Calculated properties

ωB97X-D3(BJ) gives gaseous OF⁻ (singlet, anion of: oxygen monofluoride) an O–F separation of 1.493 angstrom.